DFT results

Q: What does r²SCAN give for Rh$_5$Ta$_4$Sb$_5$ [I$\bar{4}$, tetragonal]?
A: The mean atoms-in-molecules (AIM) basin volume for Ta is 15.4 Å^3, the mean atoms-in-molecules (AIM) basin volume for Rh is 20.9 Å^3 and the mean atoms-in-molecules (AIM) basin volume for Sb is 24.6 Å^3.

Q: What does r²SCAN+rVV10 give for C$_4$H$_9$NO$_3$ [P2$_1$2$_1$2$_1$, orthorhombic]?
A: The mean atoms-in-molecules (AIM) basin volume for C is 6.8 Å^3, the mean atoms-in-molecules (AIM) basin volume for H is 4.5 Å^3, the mean atoms-in-molecules (AIM) basin volume for O is 16.9 Å^3 and the mean atoms-in-molecules (AIM) basin volume for N is 13.8 Å^3.

Q: What does r²SCAN+rVV10 give for Tl$_2$GeAs$_2$Te$_6$ [P$\bar{3}$, trigonal]?
A: The mean atoms-in-molecules (AIM) basin volume for Tl is 31.0 Å^3, the mean atoms-in-molecules (AIM) basin volume for Ge is 17.0 Å^3, the mean atoms-in-molecules (AIM) basin volume for As is 25.1 Å^3 and the mean atoms-in-molecules (AIM) basin volume for Te is 37.7 Å^3.

Task: estimate the r²SCAN result for Pt$_2$IrMg [Cmmm, orthorhombic].
Answer: mean atoms-in-molecules (AIM) basin volume for Mg 5.0 Å^3, mean atoms-in-molecules (AIM) basin volume for Ir 16.5 Å^3 and mean atoms-in-molecules (AIM) basin volume for Pt 19.0 Å^3

Q: What does r²SCAN+U give for Ce$_2$NaKBr$_8$ [P2/m, monoclinic]?
A: The mean atoms-in-molecules (AIM) basin volume for K is 21.9 Å^3, the mean atoms-in-molecules (AIM) basin volume for Na is 10.3 Å^3, the mean atoms-in-molecules (AIM) basin volume for Ce is 21.5 Å^3 and the mean atoms-in-molecules (AIM) basin volume for Br is 45.0 Å^3.

Task: estimate the r²SCAN result for AlCoLa [Pnma, orthorhombic].
Answer: mean atoms-in-molecules (AIM) basin volume for La 21.9 Å^3, mean atoms-in-molecules (AIM) basin volume for Co 22.0 Å^3 and mean atoms-in-molecules (AIM) basin volume for Al 14.1 Å^3

Q: What does r²SCAN+U give for W$_2$FeLi$_2$O$_8$ [P$\bar{1}$, triclinic]?
A: The mean atoms-in-molecules (AIM) basin volume for Li is 3.0 Å^3, the mean atoms-in-molecules (AIM) basin volume for Fe is 9.4 Å^3, the mean atoms-in-molecules (AIM) basin volume for W is 8.9 Å^3 and the mean atoms-in-molecules (AIM) basin volume for O is 13.1 Å^3.

Q: What does r²SCAN+rVV10 give for C14H13CoNO7 [P-1]?
A: The mean atoms-in-molecules (AIM) basin volume for N is 10.7 Å^3, the mean atoms-in-molecules (AIM) basin volume for H is 4.7 Å^3, the mean atoms-in-molecules (AIM) basin volume for Co is 9.2 Å^3, the mean atoms-in-molecules (AIM) basin volume for C is 9.2 Å^3 and the mean atoms-in-molecules (AIM) basin volume for O is 14.9 Å^3.

Task: estimate the r²SCAN result for Sr$_2$B$_5$O$_{10}$H [P2$_1$/c, monoclinic].
Answer: mean atoms-in-molecules (AIM) basin volume for Sr 16.9 Å^3, mean atoms-in-molecules (AIM) basin volume for H 3.4 Å^3, mean atoms-in-molecules (AIM) basin volume for B 1.4 Å^3 and mean atoms-in-molecules (AIM) basin volume for O 14.8 Å^3

Task: estimate the r²SCAN result for Ga$_2$ZnPdIr$_2$Zr$_3$ [Amm2, orthorhombic].
Answer: mean atoms-in-molecules (AIM) basin volume for Zr 13.5 Å^3, mean atoms-in-molecules (AIM) basin volume for Ir 23.9 Å^3, mean atoms-in-molecules (AIM) basin volume for Pd 20.1 Å^3, mean atoms-in-molecules (AIM) basin volume for Zn 14.8 Å^3 and mean atoms-in-molecules (AIM) basin volume for Ga 15.6 Å^3

Task: estimate the r²SCAN result for Mg$_3$LaGe$_2$ [C2/m, monoclinic].
Answer: mean atoms-in-molecules (AIM) basin volume for La 25.5 Å^3, mean atoms-in-molecules (AIM) basin volume for Mg 8.8 Å^3 and mean atoms-in-molecules (AIM) basin volume for Ge 41.4 Å^3

Task: estimate the r²SCAN result for Cu$_2$Gd$_2$O$_2$TeS [P4mm, tetragonal].
Answer: mean atoms-in-molecules (AIM) basin volume for Gd 15.6 Å^3, mean atoms-in-molecules (AIM) basin volume for Cu 13.3 Å^3, mean atoms-in-molecules (AIM) basin volume for O 12.5 Å^3, mean atoms-in-molecules (AIM) basin volume for Te 32.8 Å^3 and mean atoms-in-molecules (AIM) basin volume for S 22.1 Å^3

Q: What does r²SCAN give for WV$_2$Ta$_3$ [Cmmm, orthorhombic]?
A: The mean atoms-in-molecules (AIM) basin volume for Ta is 17.6 Å^3, the mean atoms-in-molecules (AIM) basin volume for V is 12.7 Å^3 and the mean atoms-in-molecules (AIM) basin volume for W is 20.0 Å^3.

Q: What does r²SCAN give for Pt$_5$Ni [P4/mmm, tetragonal]?
A: The mean atoms-in-molecules (AIM) basin volume for Ni is 9.6 Å^3 and the mean atoms-in-molecules (AIM) basin volume for Pt is 15.6 Å^3.

Q: What does r²SCAN give for BeZn$_3$Rb$_2$F$_{12}$ [R$\bar{3}$m, rhombohedral]?
A: The mean atoms-in-molecules (AIM) basin volume for Rb is 27.9 Å^3, the mean atoms-in-molecules (AIM) basin volume for Zn is 7.5 Å^3, the mean atoms-in-molecules (AIM) basin volume for Be is 1.4 Å^3 and the mean atoms-in-molecules (AIM) basin volume for F is 13.8 Å^3.

Task: estimate the r²SCAN result for GaIrRuSc [Pmmm, orthorhombic].
Answer: mean atoms-in-molecules (AIM) basin volume for Sc 9.0 Å^3, mean atoms-in-molecules (AIM) basin volume for Ru 18.0 Å^3, mean atoms-in-molecules (AIM) basin volume for Ir 20.4 Å^3 and mean atoms-in-molecules (AIM) basin volume for Ga 11.9 Å^3

Task: estimate the r²SCAN result for AlZn$_3$Zr$_3$ [Imm2, orthorhombic].
Answer: mean atoms-in-molecules (AIM) basin volume for Zr 17.3 Å^3, mean atoms-in-molecules (AIM) basin volume for Zn 20.3 Å^3 and mean atoms-in-molecules (AIM) basin volume for Al 15.3 Å^3

Task: estimate the r²SCAN result for Al$_2$Cu$_2$Ca [I4/mmm, tetragonal].
Answer: mean atoms-in-molecules (AIM) basin volume for Ca 14.2 Å^3, mean atoms-in-molecules (AIM) basin volume for Cu 23.1 Å^3 and mean atoms-in-molecules (AIM) basin volume for Al 15.4 Å^3

Task: estimate the r²SCAN result for InNaK$_2$F$_6$ [Fm$\bar{3}$m, cubic].
Answer: mean atoms-in-molecules (AIM) basin volume for K 20.2 Å^3, mean atoms-in-molecules (AIM) basin volume for Na 7.3 Å^3, mean atoms-in-molecules (AIM) basin volume for In 10.8 Å^3 and mean atoms-in-molecules (AIM) basin volume for F 16.2 Å^3

Task: estimate the r²SCAN result for VNbTa$_4$ [C2/m, monoclinic].
Answer: mean atoms-in-molecules (AIM) basin volume for Ta 18.6 Å^3, mean atoms-in-molecules (AIM) basin volume for Nb 16.8 Å^3 and mean atoms-in-molecules (AIM) basin volume for V 13.2 Å^3

Task: estimate the r²SCAN result for Pt$_8$Pd$_2$Zr [C2/m, monoclinic].
Answer: mean atoms-in-molecules (AIM) basin volume for Zr 11.0 Å^3, mean atoms-in-molecules (AIM) basin volume for Pd 14.3 Å^3 and mean atoms-in-molecules (AIM) basin volume for Pt 16.5 Å^3

Q: What does r²SCAN give for Ga$_3$Ni$_2$Sc$_3$ [P$\bar{6}$2m, hexagonal]?
A: The mean atoms-in-molecules (AIM) basin volume for Sc is 10.9 Å^3, the mean atoms-in-molecules (AIM) basin volume for Ni is 18.1 Å^3 and the mean atoms-in-molecules (AIM) basin volume for Ga is 21.2 Å^3.

Task: estimate the r²SCAN result for CuHo3GeS7 [P6_3].
Answer: mean atoms-in-molecules (AIM) basin volume for Ho 15.2 Å^3, mean atoms-in-molecules (AIM) basin volume for Cu 12.8 Å^3, mean atoms-in-molecules (AIM) basin volume for Ge 11.7 Å^3 and mean atoms-in-molecules (AIM) basin volume for S 24.5 Å^3

Q: What does r²SCAN+rVV10 give for Sn$_3$MgCs$_2$Se$_8$ [P2$_1$2$_1$2$_1$, orthorhombic]?
A: The mean atoms-in-molecules (AIM) basin volume for Cs is 40.8 Å^3, the mean atoms-in-molecules (AIM) basin volume for Mg is 6.8 Å^3, the mean atoms-in-molecules (AIM) basin volume for Sn is 20.6 Å^3 and the mean atoms-in-molecules (AIM) basin volume for Se is 39.3 Å^3.